formula; case; method; remark; initial-state ΔBE(O 1s) vs. the O mean in the defect-free film [eV]; initial-state ΔBE(O 1s) vs. the same atom without the defect [eV]
low-density a-InGaZnO4 (ρ = 5.53 g/cm³); "O atom (neighbours Ga at 1.80 Å (which has 4 O), Zn at 1.91 Å (4 O), Zn at 2.01 Å (4 O), Zn at 2.33 Å (4 O); 2.69 Å from the defect) at interstitial H (charge -1; as H on metal; nearest metals Zn at 1.7 Å, Zn at 1.9 Å, Zn at 2.1 Å, Ga at 2.7 Å and Zn at 2.7 Å)"; DFT-r2SCAN; "not checked against measurements; a learned potential made the glass; usually not the lowest form at this charge; without the cell's charged background, about 0.2 eV higher per unit of positive charge; with the core hole its sign may differ"; -0.51; -0.59